Simulation summary

Formula & System & Functional & Remark & Stable charge across the gap of InAs [e] \\
\hline
arsenic vacancy near the interface between Al$_{2}$O$_{3}$ and In-terminated InAs(001) & 8.2 Å into the InAs from interface 2, the lower cation-terminated (001) face of InAs against Al2O3, at a site bonded to 4 In & DFT-HSE06 & one site in one model; shallow levels aren't counted & 1 \\